{"compound": "Bi₃PtGe₆O₁₈", "space_group": "#1", "method": "r2SCAN", "remark": "the magnetic order is undecided", "net moment [μB/atom]": 0.04}
{"compound": "perovskite KMgF₃", "space_group": "#221", "system": "(100)-oriented surface", "method": "r2SCAN", "surface energy [J/m2]": 0.60}
{"compound": "zirconium molybdenum oxide ZrMo₂O₈", "space_group": "#12", "system": "Mo antisite on the Zr site", "method": "r2SCAN+rVV10, against HSE06's band edges", "defect's donor level, below the conduction-band bottom [eV]": 1.38, "defect's acceptor level, above the valence-band top [eV]": 3.31, "defect's deepest level, from the nearer band edge [eV]": 1.74}
{"compound": "scheelite-type SrCrO₄", "system": "(001)-oriented surface, no spin", "method": "r2SCAN", "surface energy [J/m2]": 0.47}